Computed values

B trapped at a vacancy of Mo in Mo2C (Pbcn) (B next to 1 C and 4 Mo) was studied in r2SCAN, where its nearest B–C separation equals 1.74 Å, its nearest B–Mo separation equals 2.15 Å and its distance from B to the nearest ideal Mo lattice site (vacant) equals 1.61 Å.